Simulation summary

Formula; Symmetry; Case; Functional; Remark; Result
single C atom adsorbed on clean AlN(10-10); -; -; transition-state theory on r2SCAN+rVV10; this method missed its lab check on barriers; "single-path hopping rate in the most favorable direction at 25 °C 1.3e-25 s⁻¹; single-path hopping rate in the most favorable direction at 100 °C 5.6e-18 s⁻¹; single-path hopping rate in the most favorable direction at 250 °C 2.9e-09 s⁻¹; single-path hopping rate in the most favorable direction at 400 °C 0.00020 s⁻¹"
amorphous mixed oxide of indium, gallium and zinc in the atomic proportions 3:1:1; -; O atom (bonded to 4 In and 1 Zn at 2.24 to 2.38 Å), defect-free quenched configuration #3; LAK on r2SCAN geometries; "such values missed their lab check; a learned potential made the glass"; NQCC C_Q for ¹⁷O -2.83 MHz
clean (2 × 1) Si(001) surface; -; "band of the symmetric Si-Cl stretch of Cl bonded to Si (mixed with the Si-Si stretch of SiH bonded to two Cl and Si; one mode per cell) at the reacting site after the step SiH2Cl2(g) → SiHCl2* + H* (at the two atoms of one dimer (bare Si and bare Si)), 2.4 nm² supercell"; r2SCAN+rVV10; the product may have lower forms; "mean internuclear distance r of the bonds taking part in the stretch 2.052 Å; longitudinal interatomic force constant (Cartesian IFC) of the bond 14.7 eV/Å²; proportion of the band due to the named motion 50 %"
3C-SiC; -; Fe_Si; HSE06; "less sure for a partly filled d or f shell; a charge may not be stable; this method missed its lab check"; "double donor level (2+/+) above Ev 0.10 eV; double donor level (2+/+) below Ec 2.12 eV"
clean (0001) facet of Ru; -; (benzene)(1,3-cyclohexadiene)ruthenium adsorbed, 1.01 nm² surface unit cell; transition-state theory on r2SCAN+rVV10; "crowded by its periodic images; the adsorbed molecule has a nearly broken bond"; "activation energy of non-dissociative desorption at 250 °C (Arrhenius) 4.10 eV; log10 of the frequency factor for molecular desorption in s⁻¹ at 250 °C 19.8; 150 °C rate constant for desorption as the intact molecule, as log10(k/s⁻¹) -29.0; 250 °C rate constant for desorption as the intact molecule, as log10(k/s⁻¹) -19.7; 350 °C rate constant for desorption as the intact molecule, as log10(k/s⁻¹) -13.3; 450 °C rate constant for desorption as the intact molecule, as log10(k/s⁻¹) -8.8"
Ti at the Σ17 (530)[001] symmetric tilt boundary in bcc Mo; -; 1 solute atom per 0.87 nm²; RPBE; only its sign in r2SCAN was checked against measurements; Rice-Wang strengthening energy per solute atom (positive = strengthening, negative = embrittling), solute in its most stable site on either fracture surface -0.33 eV
amorphous InGaZnO4 of low density (4.75 g/cm³); -; O atom (bonded to 3 In at 2.06 to 2.15 Å), defect-free, quenched sample 3; HSE06 on r2SCAN geometries; "such values missed their lab check; a learned potential made the glass"; NQCC C_Q for ¹⁷O 4.38 MHz
gas-phase ion-pair formation e⁻ + InMe2(acac) → InMe2⁺ + acac⁻ + e⁻; -; acac: acetylacetonato; B2GP-PLYP-D3(BJ)//ωB97X-D3(BJ); not checked against measurements; thermochemical threshold at 0 K 7.21 eV
the gas-phase ion-pair formation e⁻ + PdCp(OH) → Pd(OH)⁻ + Cp⁺ + e⁻; -; -; PBE0-D3(BJ)//ωB97X-D3(BJ); "not checked against measurements; a ground state's spin is unsure"; thermochemical threshold at 0 K 9.28 eV
a single Co adatom on Cu(111) under 1.5% of biaxial compression; -; -; RPBE; not checked against measurements; lowest-barrier direction's hop activation energy 0.036 eV
a-Al2O3/a-SiO2 stack; -; "Si atom (bonded to 4 O at 1.58 to 1.81 Å; 2.8 Å from the defect's centre; 0.4 Å into the amorphous SiO2 from the interface) at an O vacancy (charge +2; 1.7 Å into the amorphous SiO2 from the interface) in a stack"; HSE06 ΔSCF; "atoms' shifts narrowly missed their lab check; one small model of the interface; atoms move off their sites; not converged with the cell's size; the frozen core made Si's shifts 12% too large in test molecules"; Si 2p chemical shift from the average binding energy in the bulk-like region of the amorphous SiO2 in the absence of the defect 1.09 eV
isolated neutral As–Bi atom pair; -; lowest electronic state found, interaction energy divided by the bare nuclear Coulomb repulsion; scalar-relativistic r2SCAN; not checked against measurements; "screening function at an interatomic distance of 0.8 Å 0.0126; screening function at an interatomic distance of 0.9 Å 0.00870; screening function at an interatomic distance of 1 Å 0.00602"
trigonal Ta2N; No. 164; random substitution of nitrogen by hydrogen, defect-to-lattice-site ratio 6.1:100, corresponding to 18% of the nitrogen positions; PBEsol; -; N(EF) 0.46 states/(eV atom)
P substituting for Al at the Σ5 (310)[001] symmetric tilt grain boundary in RhAl with the CsCl structure; -; solute swapped for an Al atom 0.2 Å from the plane of the boundary, one per 0.84 nm² of boundary area; r²SCAN; "not checked against measurements; the solute relaxes over 1 Å off that site"; segregation energy relative to a substitutional site in bulk RhAl (negative = favorable segregation) -1.66 eV
the aqueous oxidation of the Ge-H bond of GeH(GeH3)(OH)-H (a cluster model of germanium) by peracetic acid; -; 3 further explicit waters, etchant at 1 mol/L, one-step oxidation; ωB97M-V/C-PCM//B3LYP-D4; "this method missed its lab check; probably too high, as this functional overestimates saddles with a long O-O bond"; G(TS) − G(separated reactants) at 25 °C for the step that forms Ge–O and H–O, breaks Ge–H and O–O and transfers 2 H 131.1 kJ/mol
unsupported (100) nanosheet comprising 6 cationic layers of m-Hf0.5Zr0.5O2 (P21/c); -; alternating planes of hafnium and zirconium, uptake of 2 HF per 27 Å² cell on each face; r2SCAN on r2SCAN+rVV10 geometries; "not checked against measurements; sensitive to the arrangement of H"; magnitude of the vacuum-level step across the film 0.00 eV
OH-terminated amorphous SiO2 (4.1 OH nm⁻²); -; "reaction C4H11O3Si* + H* → Si(nBu)(OH)3 at a full inhibitor layer of butyltrihydroxysilane (bound by Si(nBu)(OH)3 + H* → SiC4H11O2* + H2O; 2.8 per nm²), 1.45 nm² surface unit cell"; optB88-vdW//r2SCAN+rVV10; "r2SCAN+rVV10 missed its lab check on layers' densities and losses; a higher saddle may lie on the way; one patch of a glass that a learned potential made; the saddle covers only part of the step; the slab has a lower form"; activation barrier 1.65 eV
electron-impact cracking of OsO2Cl gas to OsOCl⁺ + O + 2e⁻; -; -; ωB97M-V//ωB97X-D3(BJ); "not checked against measurements; a ground state's spin is unsure"; thermochemical threshold at 0 K 15.15 eV
orthorhombic NiSi; No. 62; random substitution of silicon by germanium, defect-to-lattice-site ratio 12.0:100, corresponding to 24% of the silicon positions; PBEsol; -; "typical dNN(Ge–Ge) 3.16 Å; typical dNN(Ge→Si) 2.71 Å; typical dNN(Ge→Ni) 2.32 Å; typical dNN(Si–Si) 2.67 Å; typical dNN(Si→Ni) 2.27 Å; typical dNN(Ni–Ni) 2.64 Å"
IrO(CH2CHCH2)* → IrO* + CH2CHCH2* on Ir(211); -; -; harmonic transition-state theory on optB88-vdW//rev-vdW-DF2; the same calculation in rev-vdW-DF2 missed its lab check on barriers; "lg(k_fwd/s⁻¹) at 200 °C 10.1; lg(k_fwd/s⁻¹) at 300 °C 10.6; lg(k_fwd/s⁻¹) at 400 °C 11.0; log10 kb (s⁻¹ per site, unit coverages) at 300 °C 1.2"
wurtzite GaN; -; Li_Ga, q = -2, defect density 1×10²⁰ cm⁻³, without phonon-carrier scattering, orientational average; r2SCAN + T-matrix and Boltzmann transport; "this method missed its lab check on dopants that give free carriers; the defect's scattering is probably a little low"; "κL reduction at room temperature 45 %; Δ(1/κ) at room temperature 3.4 m K/kW"
Nb–I bond in gas-phase NbI; -; -; ωB97M-V//ωB97X-D3(BJ); "not checked against measurements; includes a large, rough spin-orbit shift"; BDE(0 K) 3.10 eV
gaseous Zn(NHMe)2; -; name: bis(methylamido)zinc; binary-encounter-Bethe (BEB) theory on Hartree-Fock orbitals with an ωB97M-V threshold; not checked against measurements; "total electron impact ionisation cross-section at 70 eV 13.7 Å²; total electron impact ionisation cross-section at 100 eV 13.5 Å²; total electron impact ionisation cross-section at 200 eV 11.1 Å²; total electron impact ionisation cross-section at 500 eV 6.87 Å²; total electron impact ionisation cross-section at 1000 eV 4.30 Å²"
Rh(001)/P4mm-BaTiO3(001)/Rh(001) junction in short circuit; -; 16 cation planes thick, ending in TiO2 below and BaO above, fcc Rh strained to fit the film, abrupt single-domain model, polarized toward the top interface; TASK on r2SCAN+rVV10 geometries; the same calculation in HSE06 missed its lab check; "Φn (P pointing away from the interface) 0.59 eV; n-type Schottky barrier with polarisation pointing towards the interface 0.90 eV; hole Schottky barrier height with polarization pointing away from the interface 2.04 eV; depth of the valence-band maximum below the electrode Fermi level (P toward the interface) 1.73 eV"